[r2SCAN+D3(BJ)] WMoTe4 (Pmn21), sheet, 2 layers: density of states within about 0.2 eV of the Fermi energy = 0.158 states/eV per atom
[TASK] CrMoW(11-20) surface (P3m1, No. 156), 8.6 Å slab: density of states within about 0.2 eV of the Fermi energy = 0.832 states/eV per atom
[r2SCAN+D3(BJ)] NiSe2 (P-3m1, No. 164), free-standing 2D crystal, 3-layer: density of states within about 0.2 eV of the Fermi energy = 0.473 states/eV per atom
[SOGGA] InAu2SnBi (C2/m), (001) surface, 8.1 Å film (remark: doubtful: this method may have relaxed the cell to another structure than the given one): density of states within about 0.2 eV of the Fermi energy = 0.255 states/eV per atom
[PBEsol+SOC] AlCu3Ag2, film with its surfaces parallel to the (001) planes, ~13 Å thick, indexed on the ordered crystal's axes: density of states within about 0.2 eV of the Fermi energy = 0.289 states/eV per atom
[optB88-vdW] Ta2La3N6(101) surface (I4/mmm, No. 139), 4.0 Å slab: density of states within about 0.2 eV of the Fermi energy = 0.458 states/eV per atom
[DFT-PBEsol] HfGe, (001) film, about 10 Å thick: density of states within about 0.2 eV of the Fermi energy = 0.338 states/eV per atom
[HISS] Cu7Pd3 (C2/m, No. 12): density of states within about 0.2 eV of the Fermi energy = 0.183 states/eV per atom
[r2SCAN+rVV10] CuCo4Ti5(110) surface (P4/mmm, No. 123), 8.3 Å slab (remark: doubtful): density of states within about 0.2 eV of the Fermi energy = 0.654 states/eV per atom, spin polarization near the Fermi level = 18.96 %, largest local magnetic moment (spin contribution) = 1.427 Bohr magnetons
[DFT-HSE06] GaSb, film with its surfaces parallel to the (100) planes, ~14 Å thick, outermost Sb replaced by P: density of states within about 0.2 eV of the Fermi energy = 0.356 states/eV per atom
[DFT-HSE06] Sc6Te2Se (C2/m): density of states within about 0.2 eV of the Fermi energy = 0.481 states/eV per atom
[DFT-HSE06] TiNbRu2 (P4/mmm), (110) surface, 6.5 Å film (remark: doubtful): density of states within about 0.2 eV of the Fermi energy = 0.599 states/eV per atom
[EV93] Pt5Ta(010) surface (Cmmm, No. 65), 11.8 Å slab: density of states within about 0.2 eV of the Fermi energy = 0.707 states/eV per atom
[DFT-HSE06] Y2ZrP3 (I4/mmm), (100) surface, 9.7 Å film: density of states within about 0.2 eV of the Fermi energy = 0.203 states/eV per atom
[DFT-HSE06] Pd4CuAl3 (P4/mmm), (110) surface, 6.4 Å film: density of states within about 0.2 eV of the Fermi energy = 0.277 states/eV per atom
[DFT-r2SCAN] NiRhRu4(11-20) surface (P3m1, No. 156), 6.7 Å slab: density of states within about 0.2 eV of the Fermi energy = 1.381 states/eV per atom